At the WC level, Hg₇SSeTe₅ [Cm] shows a calculated band gap of 0.00 eV.